r2SCAN+rVV10 predicts that amorphous 44In2O3-38.8SnO2-11.9SiO2-5.2Ga2O3 (mol%) (remark: a learned potential made the glass) has a density (d) of 6.391 g/cc, a modulus of elasticity of 110 GPa, an average cation coordination number of 5.60, an average bond length of 2.092 angstrom and a formation energy per atom of -1.90 eV atom⁻¹. r2SCAN+rVV10 gives amorphous 43La2O3-37Ga2O3-20Nb2O5 (mol%) (remark: a learned potential made the glass) a density (d) of 5.570 g/cc, a modulus of elasticity of 82.4 GPa, an average cation coordination number of 5.82, an average bond length of 2.235 angstrom and a formation energy per atom of -2.98 eV atom⁻¹. r2SCAN+rVV10 gives amorphous 80GeO2-20PbO (mol%) (remark: a learned potential made the glass) a density (d) of 4.997 g/cc, a modulus of elasticity of 46.3 GPa, an average cation coordination number of 4.38, an average bond length of 1.937 angstrom and a formation energy per atom of -1.69 eV atom⁻¹. a learned potential predicts that amorphous Si61Ta34Al5 oxynitride with 31% N has a mass per unit volume of 4.428 g/cc, a total atom concentration of 70.17 atoms/nm³ and an average cation coordination number of 4.367. r2SCAN+rVV10 predicts that amorphous 64Al2O3-28La2O3-8Nb2O5 (mol%) (remark: a learned potential made the glass) has a density (d) of 4.395 g/cc, a modulus of elasticity of 105 GPa, an average cation coordination number of 5.27, an average bond length of 2.088 angstrom and a formation energy per atom of -3.37 eV atom⁻¹. r2SCAN+rVV10 predicts that amorphous Si0.7Zr0.16Sr0.14O0.556N0.869 (remark: a learned potential made the glass) has a density (d) of 3.626 g/cc, a modulus of elasticity of 143 GPa, an average cation coordination number of 4.75, an average bond length of 2.002 angstrom and a formation energy per atom of -1.95 eV atom⁻¹. r²SCAN predicts that amorphous Zr75Ni25 (remark: a learned potential made the glass) has a density (d) of 6.945 g/cc, a CN_avg of 12.4, an average bond length of 3.050 angstrom and a formation energy per atom of -0.110 eV atom⁻¹. r2SCAN+rVV10 predicts that amorphous 76.5SiO2-16.7B2O3-6.8Li2O (mol%) (remark: a learned potential made the glass) has a density (d) of 2.215 g/cc, a modulus of elasticity of 55.7 GPa, an average cation coordination number of 3.71, an average bond length of 1.605 angstrom and a formation energy per atom of -2.82 eV atom⁻¹. r2SCAN+rVV10 gives amorphous Ge17Se50Te33 (remark: a learned potential made the glass) a density (d) of 4.792 g/cc, a modulus of elasticity of 17.0 GPa, a CN_avg of 2.41, an average bond length of 2.509 angstrom and a formation energy per atom of -0.0512 eV atom⁻¹. r2SCAN+rVV10 predicts that amorphous Ge33Sb20Se41S6 (remark: a learned potential made the glass) has a density (d) of 4.911 g/cc, a modulus of elasticity of 28.2 GPa, a CN_avg of 2.91, an average bond length of 2.536 angstrom and a formation energy per atom of -0.110 eV atom⁻¹. a learned potential gives amorphous Si19Se81 a mass per unit volume of 3.514 g/cc, a total atom concentration of 30.53 atoms/nm³ and a ⟨CN⟩ of 2.381. r²SCAN predicts that Ta51Ti49 glass (remark: a learned potential made the glass) has a density (d) of 10.78 g/cc, a CN_avg of 12.6, an average bond length of 2.947 angstrom and a formation energy per atom of 0.141 eV atom⁻¹. r2SCAN+rVV10 gives amorphous 58.7In2O3-33.3HfO2-7.9SnO2 (mol%) (remark: a learned potential made the glass) a density (d) of 7.385 g/cc, a modulus of elasticity of 112 GPa, an average cation coordination number of 5.76, an average bond length of 2.141 angstrom and a formation energy per atom of -2.22 eV atom⁻¹. r2SCAN+rVV10 gives amorphous Ge40Sb30Te30 (remark: a learned potential made the glass) a density (d) of 5.711 g/cc, a modulus of elasticity of 35.9 GPa, a CN_avg of 3.20, an average bond length of 2.703 angstrom and a formation energy per atom of 0.100 eV atom⁻¹. r2SCAN+rVV10 predicts that amorphous Ge25Te75 (remark: a learned potential made the glass) has a density (d) of 5.431 g/cc, a modulus of elasticity of 20.5 GPa, a CN_avg of 2.58, an average bond length of 2.703 angstrom and a formation energy per atom of 0.0680 eV atom⁻¹. r2SCAN+rVV10 predicts that amorphous Hf55Al23Si22 oxynitride with 28% N (remark: a learned potential made the glass) has a density (d) of 6.949 g/cc, a modulus of elasticity of 149 GPa, an average cation coordination number of 5.20, an average bond length of 1.989 angstrom and a formation energy per atom of -2.84 eV atom⁻¹. r2SCAN+rVV10 gives amorphous 61.3Al2O3-38.7ZrO2 (mol%) (remark: a learned potential made the glass) a density (d) of 3.829 g/cc, a modulus of elasticity of 150 GPa, an average cation coordination number of 5.06, an average bond length of 1.907 angstrom and a formation energy per atom of -3.32 eV atom⁻¹. r2SCAN+rVV10 gives amorphous 49.5Nb2O5-33.9Ta2O5-16.5HfO2 (mol%) (remark: a learned potential made the glass) a density (d) of 5.761 g/cc, a modulus of elasticity of 79.5 GPa, an average cation coordination number of 5.69, an average bond length of 1.977 angstrom and a formation energy per atom of -2.97 eV atom⁻¹. r2SCAN+rVV10 gives amorphous 50Ta2O5-16.4Ga2O3-27.6TiO2-6Nb2O5 (mol%) (remark: a learned potential made the glass) a density (d) of 6.507 g/cc, a modulus of elasticity of 98.1 GPa, an average cation coordination number of 5.40, an average bond length of 1.947 angstrom and a formation energy per atom of -2.90 eV atom⁻¹. r2SCAN+rVV10 gives amorphous Si58Mg42 oxide (remark: a learned potential made the glass) a density (d) of 2.690 g/cc, a modulus of elasticity of 92.5 GPa, an average cation coordination number of 4.34, an average bond length of 1.812 angstrom and a formation energy per atom of -2.98 eV atom⁻¹. r2SCAN+rVV10 predicts that amorphous Al42Y32Hf26 oxynitride with 35% N (remark: a learned potential made the glass) has a density (d) of 5.761 g/cc, a modulus of elasticity of 139 GPa, an average cation coordination number of 5.21, an average bond length of 2.109 angstrom and a formation energy per atom of -2.82 eV atom⁻¹. r2SCAN+rVV10 predicts that amorphous 74.9HfO2-22.6SiO2-2.6Ta2O5 (mol%) (remark: a learned potential made the glass) has a density (d) of 7.807 g/cc, a modulus of elasticity of 137 GPa, an average cation coordination number of 5.80, an average bond length of 2.030 angstrom and a formation energy per atom of -3.50 eV atom⁻¹. a learned potential gives amorphous 76.5SiO2-13.6Y2O3-9.9Sc2O3 (mol%) a mass per unit volume of 3.119 g/cc, a total atom concentration of 72.18 atoms/nm³ and an average cation coordination number of 4.807. r²SCAN gives amorphous Co59Ta20Fe15B6 (remark: a learned potential made the glass) a density (d) of 11.00 g/cc, a CN_avg of 12.3, an average bond length of 2.577 angstrom and a formation energy per atom of 0.0386 eV atom⁻¹. r2SCAN+rVV10 predicts that amorphous Al0.38Hf0.33Si0.29O0.813N0.665 (remark: a learned potential made the glass) has a density (d) of 5.679 g/cc, a modulus of elasticity of 169 GPa, an average cation coordination number of 4.83, an average bond length of 1.939 angstrom and a formation energy per atom of -2.39 eV atom⁻¹. r2SCAN+rVV10 gives amorphous As25Te38Se37 (remark: a learned potential made the glass) a density (d) of 5.013 g/cc, a modulus of elasticity of 16.5 GPa, a CN_avg of 2.31, an average bond length of 2.569 angstrom and a formation energy per atom of 0.0430 eV atom⁻¹. r2SCAN+rVV10 gives amorphous Si40Hf35Zr25 oxide (remark: a learned potential made the glass) a density (d) of 5.412 g/cc, a modulus of elasticity of 92.6 GPa, an average cation coordination number of 5.23, an average bond length of 1.961 angstrom and a formation energy per atom of -3.35 eV atom⁻¹. r2SCAN+rVV10 predicts that amorphous As16Se48Te36 (remark: a learned potential made the glass) has a density (d) of 4.959 g/cc, a modulus of elasticity of 16.9 GPa, a CN_avg of 2.23, an average bond length of 2.555 angstrom and a formation energy per atom of 0.0540 eV atom⁻¹. r2SCAN+rVV10 predicts that amorphous Ge29Ga14Te57 (remark: a learned potential made the glass) has a density (d) of 5.374 g/cc, a modulus of elasticity of 26.7 GPa, a CN_avg of 3.00, an average bond length of 2.696 angstrom and a formation energy per atom of -0.0620 eV atom⁻¹. r2SCAN+rVV10 predicts that amorphous Ge28As23Se35Te14 (remark: a learned potential made the glass) has a density (d) of 4.805 g/cc, a modulus of elasticity of 25.3 GPa, a CN_avg of 2.80, an average bond length of 2.485 angstrom and a formation energy per atom of -0.0535 eV atom⁻¹. r2SCAN+rVV10 predicts that amorphous 90.1HfO2-9.9Sc2O3 (mol%) (remark: a learned potential made the glass) has a density (d) of 8.464 g/cc, a modulus of elasticity of 133 GPa, an average cation coordination number of 6.29, an average bond length of 2.099 angstrom and a formation energy per atom of -3.74 eV atom⁻¹. r2SCAN+rVV10 predicts that amorphous Sb59Te41 (remark: a learned potential made the glass) has a density (d) of 5.991 g/cc, a modulus of elasticity of 23.8 GPa, a CN_avg of 2.77, an average bond length of 2.898 angstrom and a formation energy per atom of 0.0473 eV atom⁻¹.